Computed values

HfZrO4 [Pc], Au on Hf's site, polar orthorhombic phase, Hf and Zr in alternate (001) planes, charge -1, atom: Au with 4 O at 2.00 to 2.08 Å, part of the defect | PBEsol ΔSCF on r2SCAN geometries (remark: such values missed their lab check, which had only other elements; the frozen core may make Au's shifts too large) | Au 4f core-level shift with respect to Au_Hf in the -3 charge state 2.14 eV
diamond cubic Si [Fd-3m], Au on Si's site next to a vacancy of Si, charge -1, atom: Au with 6 Si at 2.65 to 2.66 Å, part of the defect | HSE06 ΔSCF on r2SCAN geometries (remark: such values missed their lab check, which had only other elements; the reference defect: the ground state's spin is unsure; one k-point can split like atoms by about 0.3 eV; the frozen core may make Au's shifts too large) | Au 4f core-level shift with respect to Au_Si in the -1 charge state 0.53 eV
monoclinic HfO2 [P21/c], substitutional Au impurity at the Hf site, charge +1, atom: Au with 6 O at 1.97 to 2.11 Å, part of the defect | PBEsol ΔSCF on r2SCAN geometries (remark: such values missed their lab check, which had only other elements; the frozen core may make Au's shifts too large; less sure, as charge may have moved towards the hole) | Au 4f core-level shift with respect to Au_Hf in the -3 charge state 4.54 eV
bixbyite In2O3 [Ia-3], Au on In's site, charge +2, on the In site with 6 O at 2.18 Å, atom: Au with 6 O at 2.03 Å, part of the defect | HSE06 ΔSCF on r2SCAN geometries (remark: such values missed their lab check, which had only other elements; the frozen core may make Au's shifts too large) | Au 4f core-level shift with respect to Au_In in the 0 charge state 3.13 eV